At the PBE0-D3(BJ) level, gaseous [Sn(NMe2)2]2 shows a molecular dipole of 0.25 D, a HOMO energy, E_HOMO of -5.27 eV, a theoretical HOMO–LUMO gap of 4.36 eV, a ZPE of 860.7 kJ mol⁻¹, a standard molar entropy at 298 K of 635 J/(mol K) and a harmonic frequency of the strongest IR band of 2933 cm⁻¹.
At the r2SCAN level, a Zn-for-Hf substitution in zircon-type hafnium orthosilicate shows a zinc Bader net charge at a total defect charge of 0 of 1.46 e and a zinc Bader net charge at a total defect charge of -2 of 1.47 e.
At the r2SCAN level, a Zn atom (bonded to 4 O; 2.83 Å from the defect) at interstitial H (charge -1; as H on metal; nearest metals Zn at 1.8 Å, In at 1.9 Å, Zn at 2.8 Å, Ga at 3.0 Å and Zn at 3.2 Å) in amorphous multicomponent oxide with In, Ga and Zn cations in a mole ratio of 1:2:1 (remark: not checked against measurements; a learned potential made the glass; usually not the lowest form at this charge; includes a lasting rearrangement of the glass; without the cell's charged background, about 0.2 eV higher per unit of positive charge; with the core hole its sign may differ) shows an initial-state Zn 1s binding energy relative to the average for zinc in the defect-free film of -0.32 eV and an initial-state Zn 1s core-level binding energy shift relative to the same atom in the defect-free structure of 0.11 eV.
According to LAK on r²SCAN geometries, Al-doped InGaZnO4 (R3m, 25% of Zn sites substituted, 3.1×10²¹ cm⁻³) (crystal with Ga and Zn in separate layers, periodic array of neutral dopants, at the undoped r2SCAN lattice, no spin-orbit coupling) (remark: not checked against measurements) has a doping-induced conduction band edge shift (aligned at the host cores) of -0.076 eV, a conduction-band-edge spectral weight after doping of 99 % and an atom-projected weight of Al at the conduction band edge E_C of 1.6 %.
At the r²SCAN molecular dynamics level, the recoil ejection of F from the surface of Si(100)-(2×1), with one OH and one H on each dimer, and every OH on the same side of the row, then modified (OH replaced by F: 1.7 per nm²) (kick along the outward normal to the F atom, which has 1 F-Si bond to the surface and lies 0.66 Å below the highest atom, 1.18 nm² cell at 0 K) (remark: this method missed its lab check on differences between elements' cohesive energies; from the kinematics of one elastic head-on hit from behind, so not a sputtering threshold) shows a minimum incident He ion energy to reach the recoil threshold of 11.7 eV, a minimum incident Ne ion energy to reach the recoil threshold of 6.73 eV, a minimum incident Ar ion energy to reach the recoil threshold of 7.69 eV, a minimum incident Kr ion energy to reach the recoil threshold of 11.2 eV, a minimum incident Xe ion energy to reach the recoil threshold of 15.2 eV and a threshold incident electron energy E_th for knock-on ejection of 55.2 keV.
According to PBEsol + defect scattering theory, an Al monovacancy in Pd2Al3 (P-3m1) (the 2d Al site) (remark: not checked against measurements) has a direction-averaged residual resistivity per atomic percent in the dilute limit of 14.1 μΩ cm per at.%.
According to ωB97M(2)//PBE0-D3(BJ), the gas-phase reaction GeMe3(NHtBu) → GeMe3(NH2) + Me2C=CH2 (remark: not checked against measurements) has a ΔH_rxn at 298 K of 63.9 kJ mol⁻¹.
According to r²SCAN on HSE06 geometries, a N-for-O substitution neighboring an O monovacancy in HZO (HfZrO4) (Pc) (polar orthorhombic phase, Hf and Zr in alternate (001) planes, charge 0, spin 1/2, on the O site with 1 Hf and 2 Zr at a mean 2.11 Å and the O site with 2 Hf and 2 Zr at a mean 2.19 Å, about C1 symmetry, nucleus: N with 2 Zr at 2.07 to 2.23 Å and 2 Hf at 2.13 to 2.15 Å, part of the defect, 4.47 Å from the atom with the most spin) (remark: in a test radical the isotropic part was over 25% off the all-electron value) has an isotropic part of the nitrogen-14 hyperfine tensor of 4.72 MHz and a nitrogen-14 anisotropic hyperfine parameter (A∥ − a)/2 of 1.93 MHz.
At the r²SCAN-D4//ωB97X-D3(BJ) level, gas-phase MoF4Cl fragmenting into MoF3Cl and atomic fluorine (remark: not checked against measurements) shows a bond dissociation energy at 0 K of 4.19 eV.
At the ωB97M(2)//PBE0-D3(BJ) level, the gas-phase reaction Al(iPr-amd)Cl2 → AlCl2 + iPr-amd (iPr-amd: N,N'-diisopropylacetamidinate) (remark: not checked against measurements) shows a Δ_rH(298 K) of 532.2 kJ mol⁻¹.
At the optB88-vdW//rev-vdW-DF2 level, D019 trititanium aluminide (remark: not checked against measurements) shows a Gibbs free energy of formation at 200 °C (harmonic approximation) of -0.262 eV atom⁻¹, a Gibbs free energy of formation at 300 °C (harmonic approximation) of -0.258 eV atom⁻¹ and a Gibbs free energy of formation at 400 °C (harmonic approximation) of -0.253 eV atom⁻¹.
According to scalar-relativistic r²SCAN, the isolated neutral Ne–Sr diatomic system (lowest electronic state found) has a HOMO energy at 1.1 Å of -3.35 eV, a HOMO energy at 1.2 Å of -3.33 eV, a HOMO energy at 1.3 Å of -3.30 eV, a HOMO energy at 1.4 Å of -3.28 eV, a HOMO energy at 1.5 Å of -3.27 eV and a HOMO energy at 1.6 Å of -3.27 eV.